Calculated properties

compound	symmetry	case	method	substitutional energy [eV]
GaAlNAs	No. 160	Pb_Ga defect, 1 out of 7	PET-OMat-S (machine-learned potential)	2.6
TaNbGa6	No. 123	Cd_Ga defect (next to 8 Ga and 4 Ta), 1 out of 24	DFT (PBEsol)	0.9